Computed values

Crystal & Space group & System & Method & Calculated smallest direct gap [eV] \\
\hline
CuCd2GaSe4 & I-42m & on the lattice of CuHg2GaSe4 & GW (G₀W₀@r2SCAN) & 0.743 \\